DFT results

WC predicts that Ti2InGa (space group P4/mmm) has a ΔHf of -0.4 eV/atom.